DFT results

compound & method & remark & result \\
\hline
SrMg$_{2}$As$_{2}$(0001) (P$\bar{3}$m1)/TiO$_{2}$(100) (P4$_{2}$/mnm) interface & r2SCAN+rVV10 with HSE06 band edges & - & band offset VBM(film) − VBM(substrate) 2.90 eV; band offset CBM(film) − CBM(substrate) 1.38 eV \\
Pt(110) (Fm$\bar{3}$m)/DyCl$_{3}$(010) (Cmcm) & r2SCAN+rVV10 with HSE06 band edges & this method failed a lab check: a barrier's change between two metals on one substrate; 4f levels left out & Schottky barrier Φ$_{n}$ 0.823 eV; Schottky barrier Φ$_{p}$ 3.96 eV \\
In(101) (I4/mmm) on a LaCd(100) (Pm$\bar{3}$m) substrate & r2SCAN+rVV10 & - & interfacial work of separation 2.00 J/m²; minimum atom–atom distance between film and substrate 3.25 Å; Φ(film) − Φ(substrate) 1.20 eV \\
P63/m Nb3S4(10-10) on Pnma CaSnO3(001) & r2SCAN+rVV10 with HSE06 band edges & this method failed a lab check: a barrier's change between two metals on one substrate & Schottky barrier Φ$_{n}$ 0.253 eV; Schottky barrier Φ$_{p}$ 3.95 eV \\
Immm Ti3B4(001) on Amm2 La4O4Se3(110) & r2SCAN+rVV10 with HSE06 band edges & this method failed a lab check: a barrier's change between two metals on one substrate & Schottky barrier Φ$_{n}$ 0.203 eV; Schottky barrier Φ$_{p}$ 2.03 eV \\
GaSb(110) (F$\bar{4}$3m) on a MgH$_{2}$(110) (P4$_{2}$/mnm) substrate, lattice match 2 & r2SCAN+rVV10 & - & interfacial work of separation 0.445 J/m²; minimum atom–atom distance between film and substrate 1.61 Å; interfacial dipole 0.679 eV \\
Ag(111) (Fm$\bar{3}$m)/Ge$_{2}$ON$_{2}$(100) (Cmc2$_{1}$) & r2SCAN+rVV10 with HSE06 band edges & this method failed a lab check: a barrier's change between two metals on one substrate & Schottky barrier Φ$_{n}$ 2.47 eV; Schottky barrier Φ$_{p}$ 1.98 eV \\
TaN(100) (Fm$\bar{3}$m) on a W(100) (Im$\bar{3}$m) substrate, lattice match 4 & r2SCAN+rVV10 & - & interfacial work of separation 3.94 J/m²; minimum atom–atom distance between film and substrate 2.18 Å; Φ(film) − Φ(substrate) -1.47 eV \\